Formula & System & Method & Remark & Result \\
\hline
SiO₂/Si₀.₇₅Ge₀.₂₅(001) strained to Si & Si dangling bond (backed by two Si and one Ge, a model of the Pb1 centre) near the interface, 1.0 Å into the Si0.75Ge0.25 from interface 1, total charge 0, reaction: Si-H + H2O → Si-OH + H2 & HISS + transition-state theory with a kT/h prefactor & one path at one site in one model; not checked against measurements & log10 of the zero-point-corrected forward rate per second (at 125 °C) -15.0; log10 of the zero-point-corrected forward rate per second (at 400 °C) -3.4 \\
regular Zn–O bond near the interface between amorphous In₃GaZn₂O₈ and amorphous HfO₂ on top of it & 0.4 Å into the amorphous HfO2 from interface 2, total charge 0, reaction: Zn-O + H2 → Zn-H + H-O & r2SCAN + transition-state theory with a kT/h prefactor & one path at one site in one model; the bonds that change differ from those named; not checked against measurements & log10 of the zero-point-corrected forward rate per second (at 125 °C) 2.9; log10 of the zero-point-corrected forward rate per second (at 400 °C) 7.2; log10 of the zero-point-corrected reverse rate per second (at 125 °C) 4.5; log10 of the zero-point-corrected reverse rate per second (at 400 °C) 8.2 \\
a Si dangling bond (backed by two Si and one Ge) near the interface of HfO2/SiO2 on Si0.75Ge0.25(001) strained to Si & 0.4 Å into the Si0.75Ge0.25 from interface 1, the upper (001) face of Si0.75Ge0.25 against SiO2, total charge 0, reaction: Si• + H2 → Si-H + H & LC-ωPBE + transition-state theory with a kT/h prefactor & one path at one site in one model; the released atom ends up bonded, not free; the same calculation in HSE06 missed its lab check & log10 of the zero-point-corrected forward rate per second (at 125 °C) -0.5; log10 of the zero-point-corrected forward rate per second (at 400 °C) 5.2 \\
O vacancy near the amorphous Al₂O₃/β-Ga₂O₃(-201) interface & 3.3 Å into the β-Ga2O3 from interface 1, total charge +1, reaction: H in the O vacancy → the vacancy + H on a nearby anion & r2SCAN + transition-state theory with a kT/h prefactor & one path at one site in one model; not checked against measurements & log10 of the zero-point-corrected forward rate per second (at 125 °C) -17.3; log10 of the zero-point-corrected forward rate per second (at 400 °C) -4.7 \\
O dangling bond (backed by one Si) near the interface of SiO2 on the polar faces of 4H-SiC & 3.3 Å into the amorphous SiO2 from interface 1, the Si face, (0001), of 4H-SiC against SiO2, total charge 0, reaction: O-H → bare O + H in a nearby bond & HISS + transition-state theory with a kT/h prefactor & one path at one site in one model; the bonds that change differ from those named; not checked against measurements & log10 of the zero-point-corrected forward rate per second (at 125 °C) -23.8; log10 of the zero-point-corrected forward rate per second (at 400 °C) -8.6; log10 of the zero-point-corrected reverse rate per second (at 125 °C) 0.3; log10 of the zero-point-corrected reverse rate per second (at 400 °C) 5.7 \\
N dangling bond (backed by three Ga) near the interface of SiO₂ on the polar faces of GaN & 0.8 Å into the GaN from interface 2, the N face, (000-1), of GaN against SiO2, total charge 0, reaction: N• + H2 → N-H + H & LC-ωPBE + transition-state theory with a kT/h prefactor & one path at one site in one model; a higher saddle may be missing; not checked against measurements & log10 of the zero-point-corrected forward rate per second (at 125 °C) 3.7; log10 of the zero-point-corrected forward rate per second (at 400 °C) 7.7; log10 of the zero-point-corrected reverse rate per second (at 125 °C) -3.1; log10 of the zero-point-corrected reverse rate per second (at 400 °C) 3.7 \\
an N dangling bond (backed by two Si) near the interface of Si4O5N2 on Si(001) & 3.7 Å into the amorphous Si4O5N2 from interface 2, total charge 0, reaction: N-H + H′2 → N-H′ + HH′ & r2SCAN+rVV10 + transition-state theory with a kT/h prefactor & one path at one site in one model; not checked against measurements & log10 of the zero-point-corrected forward rate per second (at 125 °C) -27.7; log10 of the zero-point-corrected forward rate per second (at 400 °C) -10.9; log10 of the zero-point-corrected reverse rate per second (at 125 °C) -25.6; log10 of the zero-point-corrected reverse rate per second (at 400 °C) -9.6 \\
V_O near the a-Al₂O₃/a-In₃GaZn₂O₈ interface & 1.4 Å into the amorphous Al2O3 from interface 2, total charge 0, reaction: the O vacancy + H2 → 2 H on its cations & r2SCAN+rVV10 + transition-state theory with a kT/h prefactor & one path at one site in one model; the reactants have a lower arrangement; not checked against measurements & log10 of the zero-point-corrected forward rate per second (at 125 °C) 5.4; log10 of the zero-point-corrected forward rate per second (at 400 °C) 8.7 \\
•O≡Hf3 center near the interface of a-HfO₂ with single-layer MoS₂ & 1.8 Å into the amorphous HfO2 from interface 1, total charge 0, reaction: O-H + H′2 → O-H′ + HH′ & RPBE + transition-state theory with a kT/h prefactor & one path at one site in one model; not checked against measurements & log10 of the zero-point-corrected forward rate per second (at 125 °C) -0.4; log10 of the zero-point-corrected forward rate per second (at 400 °C) 5.3; log10 of the zero-point-corrected reverse rate per second (at 125 °C) 0.7; log10 of the zero-point-corrected reverse rate per second (at 400 °C) 5.9 \\
vacant O site near the boundary between non-crystalline SiO₂ and non-crystalline InGaZnO₄ (model 2) & 0.5 Å into the amorphous SiO2 from interface 2, total charge +2, reaction: H in the O vacancy + H on a nearby anion → the vacancy + H2 & HISS + transition-state theory with a kT/h prefactor & one path at one site in one model; the reactants have a lower arrangement; not checked against measurements & log10 of the zero-point-corrected forward rate per second (at 125 °C) 10.4; log10 of the zero-point-corrected forward rate per second (at 400 °C) 11.6 \\
V_O near the a-HfO₂/a-Al₂O₃ interface & 5.0 Å into the amorphous Al2O3 from interface 1, total charge 0, reaction: the O vacancy + H2 → 2 H on its cations & HISS + transition-state theory with a kT/h prefactor & one path at one site in one model; may include a change elsewhere in the stack; not checked against measurements & log10 of the zero-point-corrected forward rate per second (at 125 °C) 9.8; log10 of the zero-point-corrected forward rate per second (at 400 °C) 11.3; log10 of the zero-point-corrected reverse rate per second (at 125 °C) -31.3; log10 of the zero-point-corrected reverse rate per second (at 400 °C) -13.0 \\
(Si2Ga)≡N• dangling bond near the Si₃N₄/polar GaN interfaces & 1.1 Å into the amorphous Si3N4 from interface 1, the Ga face, (0001), of GaN against Si3N4, total charge 0, reaction: N• + H2 → N-H + H & r2SCAN + transition-state theory with a kT/h prefactor & one path at one site in one model; the released atom ends up bonded, not free; not checked against measurements & log10 of the zero-point-corrected forward rate per second (at 125 °C) 10.7; log10 of the zero-point-corrected forward rate per second (at 400 °C) 11.8 \\
near-interface Si dangling bond with three C back-bonds at Al₂O₃/4H-SiC(0001) & 0.8 Å into the 4H-SiC from interface 1, the Si face, (0001), of 4H-SiC against Al2O3, total charge 0, reaction: Si• + HF → Si-F + H & HSE06 + transition-state theory with a kT/h prefactor & one path at one site in one model; a route with other bond changes is lower; not checked against measurements & log10 of the zero-point-corrected forward rate per second (at 125 °C) 1.6; log10 of the zero-point-corrected forward rate per second (at 400 °C) 6.4; log10 of the zero-point-corrected reverse rate per second (at 125 °C) 2.6; log10 of the zero-point-corrected reverse rate per second (at 400 °C) 7.0 \\
V_O near the a-Al₂O₃/a-InGa₃Zn₂O₈ interface & 4.9 Å into the amorphous InGa3Zn2O8 from interface 1, total charge 0, reaction: the O vacancy + H2 → 2 H on its cations & HSE06 + transition-state theory with a kT/h prefactor & one path at one site in one model; not checked against measurements & log10 of the zero-point-corrected forward rate per second (at 125 °C) 3.0; log10 of the zero-point-corrected forward rate per second (at 400 °C) 7.3; log10 of the zero-point-corrected reverse rate per second (at 125 °C) -0.1; log10 of the zero-point-corrected reverse rate per second (at 400 °C) 5.5 \\
regular Hf-O bond near the interface of monoclinic HfO2(001) on amorphous SiO2 & 0.3 Å into the monoclinic HfO2 from interface 1, total charge 0, reaction: Hf-O + H2O → Hf-OH + H-O & HSE06 + transition-state theory with a kT/h prefactor & one path at one site in one model; not checked against measurements & log10 of the zero-point-corrected forward rate per second (at 125 °C) -4.1; log10 of the zero-point-corrected forward rate per second (at 400 °C) 3.1; log10 of the zero-point-corrected reverse rate per second (at 125 °C) 2.9; log10 of the zero-point-corrected reverse rate per second (at 400 °C) 7.2 \\
a regular In-O bond near the interface of amorphous HfO2 on amorphous InGaZn4O7 & 0.7 Å into the amorphous InGaZn4O7 from interface 2, total charge 0, reaction: among the atoms of In-O + HF, a step that breaks Ga-F, Zn-O, Zn-O, Zn-O, O-Hf, Hf-O, Hf-O and O-H and forms Zn-F, Zn-O, Zn-O, O-Hf, O-Hf, Hf-O, Hf-O and O-H & RPBE + transition-state theory with a kT/h prefactor & one path at one site in one model; a more direct path may be much lower; an end point may not be fully relaxed; may include a change elsewhere in the stack; more than one step, with one saddle converged; not checked against measurements & log10 of the zero-point-corrected forward rate per second (at 125 °C) -0.5; log10 of the zero-point-corrected forward rate per second (at 400 °C) 5.2; log10 of the zero-point-corrected reverse rate per second (at 125 °C) 3.5; log10 of the zero-point-corrected reverse rate per second (at 400 °C) 7.6 \\
N dangling bond (backed by two Si) near the interface of Si₃N₄ on the polar faces of Al₀.₂₅Ga₀.₇₅N & 3.3 Å into the amorphous Si3N4 from interface 2, the N face, (000-1), of Al0.25Ga0.75N against Si3N4, total charge 0, reaction: N• + H2 → N-H + H & LC-ωPBE + transition-state theory with a kT/h prefactor & one path at one site in one model; the released atom ends up bonded, not free; an end point may not be fully relaxed; more than one step, with one saddle converged; the reactants have a lower arrangement; not checked against measurements & log10 of the zero-point-corrected forward rate per second (at 125 °C) 6.8; log10 of the zero-point-corrected forward rate per second (at 400 °C) 9.5 \\
an O vacancy near the interface of orthorhombic Hf0.5Zr0.5O2(100) on amorphous SiO2 & 5.0 Å into the amorphous SiO2 from interface 1, total charge 0, reaction: Si-Si + H2 → Si-H + H-Si & r2SCAN + transition-state theory with a kT/h prefactor & one path at one site in one model; may include a change elsewhere in the stack; not checked against measurements & log10 of the zero-point-corrected forward rate per second (at 125 °C) -13.2; log10 of the zero-point-corrected forward rate per second (at 400 °C) -2.3; log10 of the zero-point-corrected reverse rate per second (at 125 °C) -21.8; log10 of the zero-point-corrected reverse rate per second (at 400 °C) -7.4 \\
V_O near the a-La₂O₃/a-SiO₂ interface & 0.3 Å into the amorphous SiO2 from interface 1, total charge +1, reaction: H in the O vacancy → the vacancy + H on a nearby anion & HSE06 + transition-state theory with a kT/h prefactor & one path at one site in one model; not checked against measurements & log10 of the zero-point-corrected forward rate per second (at 125 °C) -9.9; log10 of the zero-point-corrected forward rate per second (at 400 °C) -0.3 \\
Si2N2O on Si(001) & Si dangling bond (backed by three Si, a centre of the Pb family) near the interface, 0.8 Å into the Si from interface 1, total charge 0, reaction: Si-H → bare Si + H in a nearby bond & RPBE + transition-state theory with a kT/h prefactor & one path at one site in one model; more than one step, with one saddle converged; the same calculation in HSE06 missed its lab check & log10 of the zero-point-corrected forward rate per second (at 125 °C) -17.1; log10 of the zero-point-corrected forward rate per second (at 400 °C) -4.6; log10 of the zero-point-corrected reverse rate per second (at 125 °C) 4.2; log10 of the zero-point-corrected reverse rate per second (at 400 °C) 8.0 \\
O vacancy near an interface of the HfO₂/SiO₂/Si(001) stack & 0.3 Å into the Si from interface 1, the upper (001) face of Si against SiO2, total charge 0, reaction: Si-Si + NH3 → Si-NH2 + H-Si & r2SCAN+rVV10 + transition-state theory with a kT/h prefactor & one path at one site in one model; not checked against measurements & log10 of the zero-point-corrected forward rate per second (at 125 °C) -33.0; log10 of the zero-point-corrected forward rate per second (at 400 °C) -14.0; log10 of the zero-point-corrected reverse rate per second (at 125 °C) -3.2; log10 of the zero-point-corrected reverse rate per second (at 400 °C) 3.6 \\
near-interfacial O vacancy in the Al₂O₃/In₀.₅Ga₀.₅As(001) heterostructure (As-terminated substrate) & 1.0 Å into the amorphous Al2O3 from interface 1, the upper As-terminated (001) face of In0.5Ga0.5As against Al2O3, total charge +1, reaction: H in the O vacancy → the vacancy + H on a nearby anion & r2SCAN + transition-state theory with a kT/h prefactor & one path at one site in one model; more than one step, with one saddle converged; not checked against measurements & log10 of the zero-point-corrected forward rate per second (at 125 °C) -12.6; log10 of the zero-point-corrected forward rate per second (at 400 °C) -2.0; log10 of the zero-point-corrected reverse rate per second (at 125 °C) 9.6; log10 of the zero-point-corrected reverse rate per second (at 400 °C) 11.2 \\
regular Si-O bond near the interface of nitrided SiO2 on Si(001) & 0.9 Å into the amorphous SiO2 from interface 1, total charge 0, reaction: among the atoms of Si-O + H2, a step that breaks H-H and forms Si-H and O-H & r2SCAN + transition-state theory with a kT/h prefactor & one path at one site in one model; a more direct path may be much lower; a higher saddle may be missing; not checked against measurements & log10 of the zero-point-corrected forward rate per second (at 125 °C) -27.0; log10 of the zero-point-corrected forward rate per second (at 400 °C) -10.5; log10 of the zero-point-corrected reverse rate per second (at 125 °C) 5.6; log10 of the zero-point-corrected reverse rate per second (at 400 °C) 8.8 \\
V_O near the a-Y₂O₃/a-SiO₂ interface & 0.7 Å into the amorphous Y2O3 from interface 1, total charge +1, reaction: H in the O vacancy → the vacancy + H on a nearby anion & r2SCAN + transition-state theory with a kT/h prefactor & one path at one site in one model; not checked against measurements & log10 of the zero-point-corrected forward rate per second (at 125 °C) -22.3; log10 of the zero-point-corrected forward rate per second (at 400 °C) -7.7 \\
nitrogen vacancy near the interface between hexagonal BN and monolayer MoS₂ & 1.8 Å into the h-BN from interface 1, total charge +2, reaction: H in the N vacancy → the vacancy + H on a nearby anion & HISS + transition-state theory with a kT/h prefactor & one path at one site in one model; more than one step, with one saddle converged; not checked against measurements & log10 of the zero-point-corrected forward rate per second (at 125 °C) -7.9; log10 of the zero-point-corrected forward rate per second (at 400 °C) 0.8; log10 of the zero-point-corrected reverse rate per second (at 125 °C) 4.0; log10 of the zero-point-corrected reverse rate per second (at 400 °C) 7.9 \\
regular As-As bond near the Al₂O₃/As-terminated GaAs(001) interface & 1.0 Å into the GaAs from interface 1, the upper As-terminated (001) face of GaAs against Al2O3, total charge 0, reaction: As-As + H2O → As-OH + H-As & HISS + transition-state theory with a kT/h prefactor & one path at one site in one model; an end point may not be fully relaxed; not checked against measurements & log10 of the zero-point-corrected forward rate per second (at 125 °C) -11.7; log10 of the zero-point-corrected forward rate per second (at 400 °C) -1.4; log10 of the zero-point-corrected reverse rate per second (at 125 °C) 4.2; log10 of the zero-point-corrected reverse rate per second (at 400 °C) 8.0 \\
Ga dangling bond back-bonded to three N atoms near the Al₂SiO₅/GaN(0001) interface & 0.9 Å into the GaN from interface 1, the Ga face, (0001), of GaN against Al2SiO5, total charge 0, reaction: Ga• + H2 → Ga-H + H & r2SCAN + transition-state theory with a kT/h prefactor & one path at one site in one model; the released atom ends up bonded, not free; not checked against measurements & log10 of the zero-point-corrected forward rate per second (at 125 °C) 7.2; log10 of the zero-point-corrected forward rate per second (at 400 °C) 9.8 \\
SiO₂/Si₀.₅Ge₀.₅(001) strained to Si & Si dangling bond (backed by two Si and one Ge, a model of the Pb1 centre) near the interface, 1.0 Å into the Si0.5Ge0.5 from interface 1, total charge 0, reaction: Si-H → bare Si + H in a nearby bond & r2SCAN + transition-state theory with a kT/h prefactor & one path at one site in one model; the same calculation in HSE06 missed its lab check & log10 of the zero-point-corrected forward rate per second (at 125 °C) -18.8; log10 of the zero-point-corrected forward rate per second (at 400 °C) -5.6; log10 of the zero-point-corrected reverse rate per second (at 125 °C) 5.5; log10 of the zero-point-corrected reverse rate per second (at 400 °C) 8.8 \\
normal Ge-Ge bond near the interface between Ge(001) and GeO₂ & 1.1 Å into the Ge from interface 1, total charge 0, reaction: Ge-Ge + HF → Ge-F + H-Ge & r2SCAN+rVV10 + transition-state theory with a kT/h prefactor & one path at one site in one model; more than one step, with one saddle converged; not checked against measurements & log10 of the zero-point-corrected forward rate per second (at 125 °C) -16.4; log10 of the zero-point-corrected forward rate per second (at 400 °C) -4.2; log10 of the zero-point-corrected reverse rate per second (at 125 °C) -1.5; log10 of the zero-point-corrected reverse rate per second (at 400 °C) 4.6 \\
V_O near the a-Al₂O₃/a-InGaZn₄O₇ interface & 5.1 Å into the amorphous Al2O3 from interface 2, total charge +2, reaction: H in the O vacancy + H on a nearby anion → the vacancy + H2 & HSE06 + transition-state theory with a kT/h prefactor & one path at one site in one model; may include a change elsewhere in the stack; not checked against measurements & log10 of the zero-point-corrected forward rate per second (at 125 °C) -2.1; log10 of the zero-point-corrected forward rate per second (at 400 °C) 4.3; log10 of the zero-point-corrected reverse rate per second (at 125 °C) -1.2; log10 of the zero-point-corrected reverse rate per second (at 400 °C) 4.8 \\
oxygen vacancy near the Al₂O₃/Al₀.₂₅Ga₀.₇₅N(0001) interface & 4.8 Å into the amorphous Al2O3 from interface 1, the Ga face, (0001), of Al0.25Ga0.75N against Al2O3, total charge +1, reaction: H in the O vacancy → the vacancy + H on a nearby anion & r2SCAN + transition-state theory with a kT/h prefactor & one path at one site in one model; not checked against measurements & log10 of the zero-point-corrected forward rate per second (at 125 °C) -17.1; log10 of the zero-point-corrected forward rate per second (at 400 °C) -4.6; log10 of the zero-point-corrected reverse rate per second (at 125 °C) 7.2; log10 of the zero-point-corrected reverse rate per second (at 400 °C) 9.8 \\
an In dangling bond (backed by two As and one O) near the interface of HfO2 on In-terminated InAs(001) & 0.3 Å into the InAs from interface 1, the upper cation-terminated (001) face of InAs against HfO2, total charge +1, reaction: In-H + H on an anion → bare In + H2 & HISS + transition-state theory with a kT/h prefactor & one path at one site in one model; an end point may not be fully relaxed; not checked against measurements & log10 of the zero-point-corrected forward rate per second (at 125 °C) 2.2; log10 of the zero-point-corrected forward rate per second (at 400 °C) 6.8 \\